tetragonal TbPdSb2 [P4/nmm], gap: HSE06; an index that was given by hand (remark: with an index that was given by hand); mask's difference in best focus between two pitches: 8.5 nm; thickness for an optical density of 3 at 193 nm: 48 nm; contrast of the mask's dense lines: 93.5 %; film's refractive index n at 193 nm: 1.57; film's extinction coefficient k at 193 nm: 2.27
orthorhombic Fe2Rh5Si [Pbam], gap: HSE06; Meep, on r²SCAN; mask's difference in best focus between two pitches: 8.7 nm; contrast of the mask's dense lines: 94.8 %
tetragonal ZrTaN [P4/nmm], gap: HSE06; Meep, on PBEsol; mask's difference in best focus between two pitches: 5.6 nm; contrast of the mask's dense lines: 95.6 %
monoclinic Th6N5 [C2/m], gap: HSE06; an index that was given by hand (remark: with an index that was given by hand); mask's difference in best focus between two pitches: 7.9 nm; thickness for an optical density of 3 at 193 nm: 55 nm; contrast of the mask's dense lines: 99.0 %; film's refractive index n at 193 nm: 2.72; film's extinction coefficient k at 193 nm: 1.85
trigonal Hf3IrCu2 [P-3m1], gap: HSE06; an index that was given by hand (remark: with an index that was given by hand); mask's difference in best focus between two pitches: 12.2 nm; thickness for an optical density of 3 at 193 nm: 37 nm; contrast of the mask's dense lines: 97.3 %; film's refractive index n at 193 nm: 4.90; film's extinction coefficient k at 193 nm: 2.51
tetragonal Tl2CuBr4 [P4/mmm], gap: HSE06; Meep, on r²SCAN with the gap of HSE06; mask's difference in best focus between two pitches: 8.1 nm; contrast of the mask's dense lines: 99.7 %
Ba2NiZn [R3m], gap: HSE06; an index that was given by hand (remark: with an index that was given by hand); mask's difference in best focus between two pitches: 20.3 nm; thickness for an optical density of 3 at 193 nm: 149 nm; contrast of the mask's dense lines: 97.3 %; film's refractive index n at 193 nm: 0.80; film's extinction coefficient k at 193 nm: 0.74